formula & symmetry & method & result \\
\hline
Zr6RuPd & I4/mmm & DFT (r2SCAN) & interband contribution to ε_2 at 3 eV 16; interband contribution to ε_2 at 5 eV 9.9 \\
Ti2Cr2AlC3 MAX phase & - & DFT (r2SCAN) & Ti 3d orbital occupancy per atom 2.8; Cr 3d orbital occupancy per atom 5.0; barycentre of the filled part of the Cr 3d band referenced to the Fermi energy -2.39 eV; Al 3p orbital occupancy per atom 2.2; barycentre of the filled part of the Al 3p band referenced to the Fermi energy -3.26 eV; C 2p orbital occupancy per atom 3.3 \\
Sr3Rh3Ga8 & Immm & DFT (r2SCAN) & mean Sr Bader volume 18.2 Å3; mean Rh Bader volume 21.3 Å3; mean Ga Bader volume 20.0 Å3 \\
SrMg4Al & Pmma & DFT (r2SCAN) & Re ε_r at 633 nm wavelength -19; imaginary permittivity ε″ at 633 nm 27 \\
AgSb & C2/m & DFT (r2SCAN) & ħω_p (intraband, unscreened) 6.74 eV; smallest principal Drude plasma energy ħω_p 4.84 eV; ħω of the lowest plasmon 11.31 eV; fraction of incident sunlight absorbed by an opaque specimen 39 %; daylight transmittance of a 10 nm film 31 %; hyperbolic spectral bandwidth Δ(ħω) 0.20 eV \\
Sb2O2(CO3) & Cm & r2SCAN+rVV10 & V_zz at the Sb nucleus -39.2 ×10²¹ V/m²; electric field gradient asymmetry η at the antimony nucleus 0.54; magnitude of the Sb quadrupole coupling constant 514 MHz; position of the highest-frequency peak in the antimony NQR spectrum 147 MHz; V_zz at the C nucleus 2.53 ×10²¹ V/m²; electric field gradient asymmetry η at the carbon nucleus 0.70 \\
Sc2CoZn3 & R-3m & DFT (r2SCAN) & rigidity modulus 58.6 GPa; elastic modulus 147 GPa; Poisson ratio 0.26; ρ 6.06 g cm⁻³; bulk modulus (K) 100 GPa; universal elastic anisotropy (A_U) 0.22 \\
Zr2Au2Ga3 & Cmcm & DFT (r2SCAN) & interband contribution to ε_2 at 3 eV 16; interband contribution to ε_2 at 5 eV 10 \\
TiZnSn & Amm2 & DFT (r2SCAN) & enthalpy of formation -0.21 eV per atom \\
C14H12O8SZn & P2/c & r2SCAN+rVV10 & effective mass of electrons 12.00 m0 \\
Sr2RhAs & Amm2 & r2SCAN+rVV10 & enthalpy of formation -0.81 eV per atom \\
Cu5Si & Cm & DFT (r2SCAN) & bulk modulus B_0 162 GPa \\
Pu2O2Cl5 & Cmmm & r2SCAN+U & enthalpy of formation -2.26 eV per atom \\
Sc3Co2In & P4/mmm & DFT (r2SCAN) & orbital-resolved DOS at E_F for Sc 3d (eV⁻¹ per Sc atom) 0.36; orbital-resolved DOS at E_F for Co 3d (eV⁻¹ per Co atom) 0.13; orbital-resolved DOS at E_F for In 5s (eV⁻¹ per In atom) 0.018; orbital-resolved DOS at E_F for In 5p (eV⁻¹ per In atom) 0.23 \\
La2Zn2Ga & C2/m & DFT (r2SCAN) & C46 3.5 GPa \\
Rb2TeO3 & P-3 & r2SCAN+SOC & r2SCAN E_g w/ SOC 3.93 eV \\